Crystal & Case & Method & Remark & Summed infrared intensity of their stretches (after the step, field normal to the surface) [km/mol] \\
\hline
H-passivated Si(100)-2×1 surface made up of H–Si–Si–H dimers & cell's unreacted Si-H bonds (4, held in place) around the step Si-H* + SiCl4 → Si-SiCl3* + HCl, supercell cross-section 1.2 nm² & PBEsol Born charges & not checked against measurements; the product may have lower forms; rough, from few k-points & 31 \\